crystal & system & method & length of the new Mg-O bond in the product [Å] \\
\hline
hydroxylated α-Al$_2$O$_3$(0001) surface with 15.3 nm⁻² of bridging OH & reaction O-H* + Mg(EtCp)2 → O-Mg(EtCp)* + EtCpH (first ligand exchange), 1.37 nm² cell & r2SCAN+rVV10 & 1.91 \\